Simulation summary

DFT (r2SCAN) run on InGaZnO4 in the amorphous phase, O atom (bonded to 1 In, 1 Ga and 1 Zn; 2.84 Å from the defect) at an O vacancy (charge 0; the missing O was bonded to 3 In and 1 Zn; nearest metals In at 1.7 Å, Zn at 1.7 Å, In at 2.3 Å, In at 2.6 Å and Ga at 3.6 Å) (remark: not checked against measurements; a learned potential made the glass; with the core hole its sign may differ) finished: initial-state O 1s binding-energy shift (relative to its element's mean in the defect-free film) = 0.08 eV, initial-state O 1s binding-energy shift (relative to the same atom without the defect) = 0.15 eV